Calculated properties

Calculations on Ga₃BAsSb₂P (Pm) with HSE06 yield a mean atomic volume of 22.2 Å3/atom.
Calculations on CdNiC2O6 (R-3) (+2% biaxial strain in the (0001) plane) with PBEsol+DMFT yield a long-time d-shell moment in the paramagnet (maximum over sites) of 1.886 μ_B and a maximum instantaneous local moment of a d shell of 1.917 μ_B.
Calculations on Ag7TaO6 (R3) with MACE-MPA-0+D3(BJ) (machine-learned potential) yield a c11 of 98.97 GPa, a c12 of 74.98 GPa, a c13 of 61.92 GPa, a c33 of 72.59 GPa and a c44 of 7.28 GPa.
With DD-r²SCANH, we obtain for GaAl2PAs2 (I-4m2) (+1% uniaxial strain along [001]) a calculated bandgap energy of 2.15 eV.
With TASK, we obtain for CaZnGa₄O₈ (F4̄3m) (remark: doubtful) a hole effective mass (harmonic mean over directions) of 3.883 m₀.
With r²SCAN+D4, we obtain for Rb₂K₂BeAsP (R3m) ([112̄0] axis strained uniaxially by -3%) a lowest q = 0 optical phonon frequency ν_opt (minus sign if imaginary) of 38.32 cm^-1, an average electronic part of the relative permittivity of 4.123 and an isotropically averaged refractive index n(λ → ∞) of 2.030.
With PBEsol, we obtain for La₆SnSiC₂ (Fm3̄m) an ω_max(Γ) of the simulation cell of 400.0 cm^-1, a ν (Hill average) of 0.242, an isotropic aggregate V_P of 4.403 km s⁻¹, a polycrystalline transverse sound velocity of 2.570 km s⁻¹ and an elastic Debye temperature θ_D of 284.2 K.
With BEEF-vdW, we obtain for HfTi2AlB (P4/mmm) a ΔH_f of -0.36 eV/atom.